Computed values

SiOCH model surface of methylated a-SiO2 (2.8 Si-CH3/nm², 1.4 OH/nm²), reaction C-H* + RuO4 → C-(RuO4·H)* at a full inhibitor layer of butyltrihydroxysilane (bound by Si(nBu)(OH)3 → SiC4H11O3* + H*; 2.8 per nm²), in-plane cell area 1.45 nm², pressure of the gas 10 Pa
functional: transition-state theory on optB88-vdW//r²SCAN+rVV10
remark: not checked against measurements; an unconfirmed saddle; one patch of a glass that a learned potential made; the slab may have a lower form; with estimated vibrations
log10 of the rate constant of the reaction from the adsorbed state in s⁻¹ (250 °C): -2.5

amorphous Si3N4 with 4.3 NH2 and 4.3 NH per nm², reaction N-[C2H6ClSi]* + Ru(EtCp)2 → N-Ru(EtCp)* + [C2H6ClSi]EtCp (Ru(EtCp)2 = bis(ethylcyclopentadienyl)ruthenium) at a full inhibitor layer of dichlorodimethylsilane (bound by SiMe2Cl2 + H* → SiC2H6Cl* + HCl; 2.6 per nm²), less one molecule per cell,, 1.16 nm² cell, gas at 10 Pa
functional: transition-state theory on rev-vdW-DF2//r²SCAN+rVV10
remark: not checked against measurements; from a constrained structure, not a true saddle; its edge-sharing tetrahedra may be unusually reactive; one patch of a glass that a learned potential made; the slab has a lower form; with estimated vibrations
log10 of the rate constant of the reaction from the adsorbed state in s⁻¹ (250 °C): -43.0